Calculated properties

formula; symmetry; case; functional; remark; result
Zr4GeP2; P21/m; neutral Zr vacancy defect (VZr) (next to 4 P), 28-atom cell; DFT-HSE06; -; average DOS within approximately ±0.4 eV of the Fermi level 0.371 states/eV per atom
ordered Cd0.5Hg0.5S(11-20) surface; P3m1; 4.1 Å film; DFT-PBEsol; -; ionization energy 5.8 eV
VTaO4; P2/c; neutral O interstitial, 24-atom cell; DFT-HSE06; -; "calculated gap between the highest occupied and lowest unoccupied levels 1.650 eV; total spin magnetic moment of the cell 6 Bohr magnetons; maximum local spin moment 1.638 Bohr magnetons"
ordered Sc3In0.5Ga0.5; P4/mmm; Ta atom occupying a Sc lattice site (TaSc) (next to 4 In and 8 Sc), 1 in 24; HISS; -; average DOS within approximately ±0.4 eV of the Fermi level 1.008 states/eV per atom
HfNiGe2; Pmn21; -; DFT-PBEsol; -; average DOS within approximately ±0.2 eV of the Fermi level 0.386 states/eV per atom
copper(II) tantalate(001) surface; P-1; 11.9 Å film; DFT-PBEsol; not the ground state; net spin moment 0.1 μB/atom
LaOH(11-20) surface; R-3m; 8.0 Å film; r2SCAN+D4+SOC; -; E_vac − E_CBM 1.0 eV
LaYAl2; P4/mmm; Cd atom occupying an Al lattice site (CdAl), 1 in 16; DFT-HSE06; -; average DOS within approximately ±0.4 eV of the Fermi level 0.367 states/eV per atom
BaCo2O3; P2/m; -; BEEF-vdW; -; "average DOS within approximately ±0.4 eV of the Fermi level 0.795 states/eV per atom; spin polarization near the Fermi level -68.31 %; maximum local spin moment 1.400 Bohr magnetons"
barium metasilicate; P212121; Sn atom occupying a Si lattice site (SnSi), 1 in 8; mBEEF; -; "calculated max. energy gap near EF 4.052 eV; calculated gap between the highest occupied and lowest unoccupied levels 4.052 eV"
Li4Rh2AlGa; P-4m2; -; DFT-HSE06; -; calculated VBM–CBM gap 0.0 eV
3R-silver indium oxide; -; Sb atom occupying an In lattice site (SbIn), 1 in 7; DFT-PBEsol; -; ΔE_sub 1.2 eV